Simulation summary

monoclinic ordered Hg0.5Zn0.5S0.25Te0.75 [Cm], Sb_Zn (next to 4 Te), 1/8 substitution by DFT (PBEsol) -> substitution energy 2.23 eV
orthorhombic CaNbIr2Zn [F222] by r2SCAN+SOC -> density of states within about 0.4 eV of the Fermi energy 0.497 states/eV per atom
monoclinic Y6P5As [C2/m], (010) face, 17.9 Å thick by HSEsol -> work function Φ 3.94 eV
orthorhombic ordered K0.5Li0.5CuCl2 [I222], (001) face, 12.0 Å thick by HISS -> ionization potential (IP) 6.87 eV
tetragonal Co2ZrSi2 [I4/mmm], W_Zr, 1/5 substitution by r2SCAN+rVV10 -> substitution energy 3.50 eV
tetragonal Nb4Mn5Al [P4/mmm], (110) face, 4.3 Å thick by hybrid DFT (HSE06) -> magnetic moment per atom 0.98 μB/atom
tetragonal V4MnAl [P4/mmm], (110) face, 6.3 Å thick by r2SCAN+rVV10 (remark: doubtful) -> work function Φ 4.76 eV
tetragonal BaGaSbF [P4/nmm], (101) face, 8.3 Å thick by r2SCAN+SOC -> conduction band minimum below the vacuum level 3.41 eV
Ca6Mg3Cu10Au2Ga9 [P2], far pair by DFT (PBEsol) -> density of states within about 0.4 eV of the Fermi energy 0.454 states/eV per atom
3R-ScAgO2, (11-20) face, 8.0 Å thick by DFT (r2SCAN) -> ionization potential (IP) 4.86 eV
tetragonal Ti5Se4 [I4/m], Ta_Ti (12-fold site), 1/15 substitution by hybrid DFT (HSE06) -> substitution energy 0.36 eV
orthorhombic BaPdZn2 [Cmcm], (001) face, 7.6 Å thick by DFT (LDA) -> calculated electronic band gap 0.00 eV
trigonal ordered Hf0.5Ti0.5I3 [P-31m], neutral Ar_i, 24-atom simulation cell by rVV10 -> density of states within about 0.4 eV of the Fermi energy 0.447 states/eV per atom, electron spin polarization in an energy window around EF 55.12 %, total magnetic moment per cell 2.667 μ_B, largest single-site spin moment (m_max) 0.794 μ_B
NbGaF6, thin (001)-oriented layer, ~13 Å thick, indexed on the ordered crystal's axes by hybrid DFT (HSE06) -> ionization potential (IP) 7.91 eV
HfTiN [P3m1], (11-20) surface, 6.2 Å film by hybrid DFT (HSE06) -> calculated electronic band gap 0.00 eV
Cd2OSe [I-42d] by TASK -> calculated electronic band gap 1.07 eV